With scalar-relativistic MP2, we obtain for the isolated neutral P–Y diatomic system (lowest electronic state found, head-on collision, by centre-of-mass energy) (remark: not checked against measurements; less sure, as one determinant describes the pair poorly) a closest-approach distance at 30 eV of 1.314 Å.
Calculations on the isolated neutral In–Cs diatomic system (lowest electronic state found, head-on collision, by centre-of-mass energy) with scalar-relativistic PBE0 (remark: not checked against measurements) yield a closest-approach distance at 1 eV of 2.537 Å, a closest-approach distance at 3 eV of 2.289 Å, a closest-approach distance at 10 eV of 1.947 Å, a closest-approach distance at 30 eV of 1.618 Å, a closest-approach distance at 100 eV of 1.276 Å and a closest-approach distance at 300 eV of 1.006 Å.
Calculations on the isolated neutral Ni–Pb diatomic system (lowest electronic state found, head-on collision, by centre-of-mass energy) with scalar-relativistic PBE0 (remark: not checked against measurements) yield a closest-approach distance at 1000 eV of 0.667 Å and a closest-approach distance at 3000 eV of 0.4906 Å.
Calculations on the isolated neutral Sn–Pb diatomic system (lowest electronic state found, head-on collision, by centre-of-mass energy) with scalar-relativistic ωB97M-V (remark: not checked against measurements; lacks spin-orbit coupling, which matters here) yield a closest-approach distance at 1 eV of 2.133 Å, a closest-approach distance at 3 eV of 2.017 Å, a closest-approach distance at 10 eV of 1.803 Å, a closest-approach distance at 30 eV of 1.563 Å and a closest-approach distance at 100 eV of 1.286 Å.
Calculations on the isolated neutral Kr–Kr diatomic system (lowest electronic state found, head-on collision, by centre-of-mass energy) with scalar-relativistic r2SCAN (remark: this method missed its lab check on noble gases' repulsion below 80 eV) yield a closest-approach distance at 1 eV of 2.677 Å, a closest-approach distance at 3 eV of 2.341 Å, a closest-approach distance at 10 eV of 1.946 Å, a closest-approach distance at 30 eV of 1.564 Å, a closest-approach distance at 100 eV of 1.171 Å and a closest-approach distance at 300 eV of 0.875 Å.
With scalar-relativistic PBE0, we obtain for the isolated neutral Mo–Au diatomic system (lowest electronic state found, head-on collision, by centre-of-mass energy) (remark: not checked against measurements) a closest-approach distance at 1000 eV of 0.733 Å and a closest-approach distance at 3000 eV of 0.536 Å.
With scalar-relativistic PBE0, we obtain for the isolated neutral As–Sn diatomic system (lowest electronic state found, head-on collision, by centre-of-mass energy) (remark: not checked against measurements) a closest-approach distance at 1000 eV of 0.655 Å and a closest-approach distance at 3000 eV of 0.4661 Å.
With scalar-relativistic LDA, we obtain for the isolated neutral P–I diatomic system (lowest electronic state found, head-on collision, by centre-of-mass energy) (remark: not checked against measurements) a closest-approach distance at 1000 eV of 0.571 Å and a closest-approach distance at 3000 eV of 0.3836 Å.
With scalar-relativistic ωB97M-V, we obtain for an isolated pair of neutral Co and La atoms (lowest electronic state found, head-on collision, by centre-of-mass energy) (remark: not checked against measurements) a closest-approach distance at 1000 eV of 0.629 Å and a closest-approach distance at 3000 eV of 0.4519 Å.
With scalar-relativistic MP2, we obtain for the isolated neutral F–Sr diatomic system (lowest electronic state found, head-on collision, by centre-of-mass energy) (remark: not checked against measurements) a closest-approach distance at 1 eV of 1.481 Å, a closest-approach distance at 3 eV of 1.428 Å, a closest-approach distance at 10 eV of 1.297 Å, a closest-approach distance at 30 eV of 1.101 Å, a closest-approach distance at 100 eV of 0.865 Å and a closest-approach distance at 300 eV of 0.662 Å.
Calculations on an isolated pair of neutral Ca and Pb atoms (lowest electronic state found, head-on collision, by centre-of-mass energy) with scalar-relativistic PBE0 (remark: not checked against measurements; lacks spin-orbit coupling, which matters here) yield a closest-approach distance at 1 eV of 2.298 Å, a closest-approach distance at 3 eV of 2.121 Å, a closest-approach distance at 10 eV of 1.802 Å, a closest-approach distance at 30 eV of 1.497 Å and a closest-approach distance at 100 eV of 1.170 Å.
With scalar-relativistic r2SCAN, we obtain for an isolated pair of neutral Ne and Te atoms (lowest electronic state found, head-on collision, by centre-of-mass energy) (remark: not checked against measurements) a closest-approach distance at 1 eV of 2.257 Å, a closest-approach distance at 3 eV of 1.877 Å, a closest-approach distance at 10 eV of 1.497 Å, a closest-approach distance at 30 eV of 1.235 Å, a closest-approach distance at 100 eV of 0.976 Å and a closest-approach distance at 300 eV of 0.739 Å.